At the HSE06 on r2SCAN geometries level, an O atom (bonded to 2 In and 1 Ga; 3.88 Å from the defect) at interstitial H (charge +1; as a hydroxyl; nearest metals Ga at 2.3 Å, Ga at 2.5 Å, Ga at 2.6 Å, In at 2.7 Å and In at 3.5 Å) in amorphous In-Ga-Zn oxide (In:Ga:Zn = 2:2:1) (remark: such values missed their lab check; a learned potential made the glass; includes a lasting rearrangement of the glass) shows a quadrupole coupling C_Q of ¹⁷O of 6.82 MHz.
At the LAK on r2SCAN geometries level, an O atom (bonded to 1 Ga and 2 Zn; to 1 In, 1 Ga and 2 Zn without the defect; 3.84 Å from the defect) at interstitial H (charge -1; as a hydroxyl; nearest metals Ga at 2.3 Å, Ga at 2.5 Å, In at 2.7 Å, In at 2.9 Å and Ga at 2.9 Å) in amorphous InGaZnO4 (cooled at 3 K/ps) (remark: such values missed their lab check; a learned potential made the glass; it may ionize in a larger cell; metals trap two of the electrons, and in HSE06 such forms are almost never as stable as charge +1; includes a lasting rearrangement of the glass) shows a quadrupole coupling C_Q of ¹⁷O of 4.96 MHz.
According to HSE06 on r2SCAN geometries, an O atom (bonded to 1 In, 1 Ga and 1 Zn; 2.55 Å from the defect) at an O vacancy holding two H (charge +2; as one H on metal and a hydroxyl; the missing O was bonded to 3 In; nearest metals In at 2.0 Å, In at 2.2 Å, In at 2.2 Å, Ga at 3.0 Å and Zn at 3.1 Å) in amorphous In-Ga-Zn oxide (In:Ga:Zn = 4:2:3) (remark: such values missed their lab check; a learned potential made the glass; the sign means little, as η is near 1) has a quadrupole coupling C_Q of ¹⁷O of -5.36 MHz.
According to r2SCAN, an O atom (neighbours Ga at 1.82 Å (which has 4 O), In at 2.18 Å (6 O), In at 2.21 Å (6 O); 2.76 Å from the defect) at an O vacancy (charge 0; the missing O was bonded to 2 In and 1 Zn; nearest metals In at 1.4 Å, In at 2.1 Å, Zn at 2.2 Å, In at 3.2 Å and Zn at 3.3 Å) in a-InGaZnO (In:Ga:Zn = 5:1:3) (remark: such values missed their lab check; a learned potential made the glass) has a quadrupole coupling C_Q of ¹⁷O of 3.58 MHz and a field-gradient asymmetry η of 0.50.
At the LAK on r2SCAN geometries level, an O atom (bonded to 2 In and 1 Zn; 3.00 Å from the defect) at interstitial H (charge -1; as a hydroxyl; nearest metals Zn at 2.3 Å, Ga at 2.4 Å, In at 2.6 Å, In at 2.6 Å and In at 2.9 Å) in a-InGaZnO (In:Ga:Zn = 10:1:1) (remark: such values missed their lab check; a learned potential made the glass; it may ionize in a larger cell; metals trap two of the electrons, and in HSE06 such forms are almost never as stable as charge +1; includes a lasting rearrangement of the glass) shows a quadrupole coupling C_Q of ¹⁷O of 4.56 MHz.
At the r2SCAN with semicore states level, an O atom (bonded to 1 Ga and 3 Zn at 1.84 to 2.26 Å) in a-InGaZnO (In:Ga:Zn = 1:3:6) (quenched sample no. 1, free of defects) (remark: such values missed their lab check; a learned potential made the glass; the sign means little, as η is near 1) shows a quadrupole coupling C_Q of ¹⁷O of 3.99 MHz.
According to HSE06 on r2SCAN geometries, an O atom (of a hydroxyl; neighbours Zn at 1.96 Å (which has 4 O), Zn at 2.10 Å (5 O), Zn at 2.13 Å (4 O); H at 0.981 Å; 0.98 Å from the defect) at interstitial H (charge +1; as a hydroxyl; nearest metals Zn at 2.5 Å, Zn at 2.5 Å, Zn at 2.6 Å, Zn at 2.6 Å and Zn at 2.6 Å) in indium zinc oxide (amorphous, 1 In per 3 Zn) (remark: such values missed their lab check; a learned potential made the glass; includes a lasting rearrangement of the glass) has a quadrupole coupling C_Q of ¹⁷O of -5.95 MHz and a field-gradient asymmetry η of 0.38.
At the r2SCAN level, an O atom (bonded to 2 In and 1 Ga at 1.83 to 2.16 Å) in amorphous In-Ga-Zn oxide (In:Ga:Zn = 2:1:1) (defect-free, quenched sample 7) (remark: such values missed their lab check; a learned potential made the glass) shows a quadrupole coupling C_Q of ¹⁷O of 5.35 MHz and a field-gradient asymmetry η of 0.13.
At the r2SCAN level, an O atom (bonded to 3 In and 1 Ga; 3.36 Å from the defect) at interstitial H (charge -1; as a hydroxyl; nearest metals Zn at 2.5 Å, Ga at 2.6 Å, Zn at 2.6 Å, Zn at 2.6 Å and In at 2.7 Å) in a-InGaZnO (In:Ga:Zn = 3:1:2) (remark: such values missed their lab check; a learned potential made the glass; it may ionize in a larger cell; metals trap two of the electrons, and in HSE06 such forms are almost never as stable as charge +1; includes a lasting rearrangement of the glass) shows a quadrupole coupling C_Q of ¹⁷O of 2.80 MHz and a field-gradient asymmetry η of 0.75.
At the r2SCAN level, an O atom (bonded to 1 In, 1 Ga and 1 Zn; 3.28 Å from the defect) at an O vacancy holding one H (charge -1; as H on metal; the missing O was bonded to 1 In, 2 Ga and 1 Zn; nearest metals Ga at 1.8 Å, In at 2.0 Å, In at 2.2 Å, Zn at 2.5 Å and In at 3.2 Å) in a-InGaZnO (In:Ga:Zn = 1:2:1) (remark: such values missed their lab check; a learned potential made the glass; the structure isn't a minimum in HSE06; metals trap two of the electrons, and in HSE06 such forms are almost never as stable as charge +1) shows a quadrupole coupling C_Q of ¹⁷O of 4.95 MHz and a field-gradient asymmetry η of 0.47.
At the r2SCAN level, an O atom (bonded to 3 In and 1 Ga; to 2 In and 1 Ga without the defect; 2.81 Å from the defect) at an O vacancy holding two H (charge +2; as one H on metal and a hydroxyl; the missing O was bonded to 3 In and 1 Ga; nearest metals In at 2.1 Å, Ga at 2.1 Å, In at 2.4 Å, In at 2.6 Å and In at 3.3 Å) in indium gallium oxide (amorphous, 2 In per 1 Ga) (remark: such values missed their lab check; a learned potential made the glass) shows a quadrupole coupling C_Q of ¹⁷O of 4.32 MHz and a field-gradient asymmetry η of 0.37.
According to HSE06 on r2SCAN geometries, an O atom (bonded to 2 Ga and 1 Zn; 3.00 Å from the defect) at interstitial H (charge -1; as a hydroxyl; nearest metals Ga at 2.5 Å, Ga at 2.5 Å, Zn at 2.6 Å, Zn at 2.7 Å and Ga at 3.1 Å) in gallium zinc oxide (amorphous, 2 Ga per 1 Zn) (remark: such values missed their lab check; a learned potential made the glass; metals trap two of the electrons, and in HSE06 such forms are almost never as stable as charge +1; includes a lasting rearrangement of the glass) has a quadrupole coupling C_Q of ¹⁷O of 5.08 MHz.
At the HSE06 on r2SCAN geometries level, an O atom (bonded to 3 Ga; 2.60 Å from the defect) at an O vacancy holding one H (charge +1; as H on metal; the missing O was bonded to 3 Ga; nearest metals Ga at 1.7 Å, Ga at 2.0 Å, Ga at 2.0 Å, Ga at 2.9 Å and Ga at 3.1 Å) in amorphous form of Ga2O3 (remark: such values missed their lab check; a learned potential made the glass) shows a quadrupole coupling C_Q of ¹⁷O of 6.13 MHz.
At the LAK on r2SCAN geometries level, an O atom (bonded to 4 Zn; 3.56 Å from the defect) at an O vacancy holding one H (charge -1; as H on metal; the missing O was bonded to 2 Ga and 1 Zn; nearest metals Zn at 1.6 Å, Ga at 1.8 Å, Zn at 3.0 Å, Ga at 3.2 Å and Zn at 3.3 Å) in amorphous Ga-Zn oxide (Ga:Zn = 1:2) (remark: such values missed their lab check; a learned potential made the glass; metals trap two of the electrons, and in HSE06 such forms are almost never as stable as charge +1) shows a quadrupole coupling C_Q of ¹⁷O of 4.17 MHz.
At the HSE06 on r2SCAN geometries level, an O atom (bonded to 4 In; 2.68 Å from the defect) at interstitial H (charge -1; as H on metal; nearest metals In at 1.8 Å, In at 2.3 Å, In at 2.5 Å, In at 2.5 Å and In at 3.2 Å) in amorphous form of In2O3 (remark: such values missed their lab check; a learned potential made the glass; usually not the lowest form at this charge) shows a quadrupole coupling C_Q of ¹⁷O of -1.79 MHz.
At the r2SCAN level, an O atom (bonded to 3 In and 1 Zn; 3.20 Å from the defect) at interstitial H (charge +1; as a hydroxyl; nearest metals In at 2.6 Å, In at 2.6 Å, In at 2.7 Å, In at 2.8 Å and In at 2.8 Å) in amorphous In-Zn oxide (In:Zn = 1:1) (remark: such values missed their lab check; a learned potential made the glass; includes a lasting rearrangement of the glass) shows a quadrupole coupling C_Q of ¹⁷O of -2.47 MHz and a field-gradient asymmetry η of 0.80.